{"compound": "19H-SiC", "space_group": "P3m1, No. 156", "system": "under biaxial strain of +2.25% in the (11-20) plane", "method": "mBJ", "calculated smallest direct gap [eV]": 3.944, "measured": "unstrained SiC (3C, F-43m): smallest direct gap 6.0 eV (298 K)"}